At the r²SCAN level, tetragonal Cd<sub>4</sub>BeS<sub>5</sub> (#82) shows a hydrogenic donor ionization energy E<sub>D</sub> of 35.2 meV, a donor Bohr radius of 22.4 Å and a static relative permittivity ε<sub>r</sub> screening a point charge of 9.1.
At the r2SCAN+rVV10 level, tetragonal MgHg<sub>2</sub>CdS<sub>4</sub> (#121) shows a hydrogenic donor ionization energy E<sub>D</sub> of 12.3 meV, a donor Bohr radius of 44.5 Å and a static relative permittivity ε<sub>r</sub> screening a point charge of 13.2.
At the r²SCAN level, Hg3Zn2Be5Te10 (C222) shows a hydrogenic donor ionization energy E<sub>D</sub> of 40.3 meV, a donor Bohr radius of 14.1 Å and a static relative permittivity ε<sub>r</sub> screening a point charge of 12.3.
According to r²SCAN, hexagonal Ga<sub>2</sub>S<sub>3</sub> (#169) has a hydrogenic donor ionization energy E<sub>D</sub> of 52.9 meV, a donor Bohr radius of 14.9 Å and a static relative permittivity ε<sub>r</sub> screening a point charge of 9.2.
According to r2SCAN+rVV10, rhombohedral KLiTlMgSbSe<sub>4</sub> (#160) has a hydrogenic donor ionization energy E<sub>D</sub> of 1.4 meV, a donor Bohr radius of 87.3 Å and a static relative permittivity ε<sub>r</sub> screening a point charge of 63.9.
At the r²SCAN level, Ag2HgGeSe2S2 (Pc) shows a hydrogenic donor ionization energy E<sub>D</sub> of 6.7 meV, a donor Bohr radius of 76.0 Å and a static relative permittivity ε<sub>r</sub> screening a point charge of 14.0.
According to r2SCAN+rVV10, monoclinic Ca<sub>3</sub>GeSe<sub>2</sub>S<sub>2</sub> (#8) has a hydrogenic donor ionization energy E<sub>D</sub> of 19.1 meV, a donor Bohr radius of 26.1 Å and a static relative permittivity ε<sub>r</sub> screening a point charge of 14.3.
At the r²SCAN level, alpha-PbO2-type GeO<sub>2</sub> shows a hydrogenic donor ionization energy E<sub>D</sub> of 22.5 meV, a donor Bohr radius of 24.3 Å and a static relative permittivity ε<sub>r</sub> screening a point charge of 13.2.
According to r2SCAN+rVV10, Bi3SbS6 (Pc) has a hydrogenic donor ionization energy E<sub>D</sub> of 1.1 meV, a donor Bohr radius of 82.7 Å and a static relative permittivity ε<sub>r</sub> screening a point charge of 79.4.
According to r²SCAN, tetragonal CuGa<sub>2</sub>AsS<sub>2</sub> (#119) has a hydrogenic donor ionization energy E<sub>D</sub> of 10.4 meV, a donor Bohr radius of 57.4 Å and a static relative permittivity ε<sub>r</sub> screening a point charge of 12.1.
At the r2SCAN+rVV10 level, orthorhombic Be<sub>4</sub>Ga<sub>4</sub>SbAs<sub>3</sub>Te<sub>4</sub> (#17) shows a hydrogenic donor ionization energy E<sub>D</sub> of 37.2 meV, a donor Bohr radius of 17.1 Å and a static relative permittivity ε<sub>r</sub> screening a point charge of 11.2.
According to r²SCAN, tetragonal Ca<sub>12</sub>Si<sub>3</sub>O<sub>16</sub>(OH)<sub>4</sub> (#81) has a hydrogenic donor ionization energy E<sub>D</sub> of 52.94 meV, a donor Bohr radius of 9.4 Å and a static relative permittivity ε<sub>r</sub> screening a point charge of 14.7.
At the r²SCAN level, B4 MgSe shows a hydrogenic donor ionization energy E<sub>D</sub> of 73.8 meV, a donor Bohr radius of 14.6 Å and a static relative permittivity ε<sub>r</sub> screening a point charge of 6.7.
At the r²SCAN level, bixbyite-type Zr<sub>2</sub>ON<sub>2</sub> (#73) shows a hydrogenic donor ionization energy E<sub>D</sub> of 14.3 meV, a donor Bohr radius of 16.3 Å and a static relative permittivity ε<sub>r</sub> screening a point charge of 30.8.
At the r²SCAN level, cubic LiInSe<sub>2</sub> (#227) shows a hydrogenic donor ionization energy E<sub>D</sub> of 9.1 meV, a donor Bohr radius of 27.5 Å and a static relative permittivity ε<sub>r</sub> screening a point charge of 28.3.
According to r²SCAN, trigonal CsRb<sub>3</sub>InHf<sub>2</sub>ZrSbO<sub>12</sub> (#156) has a hydrogenic donor ionization energy E<sub>D</sub> of 50.3 meV, a donor Bohr radius of 9.2 Å and a static relative permittivity ε<sub>r</sub> screening a point charge of 15.0.